Calculated properties

Formula; Space group; Theory; Energy above competing phases [meV/atom]
Tl2MoO4; P2_12_12_1; r2SCAN+rVV10; 7
CaZnBr4; I4_1/a; r2SCAN+rVV10; 33
PtSiSb; P2_1/c; r2SCAN meta-GGA; 9
Sr3O(O2)2; C2/m; r2SCAN meta-GGA; 31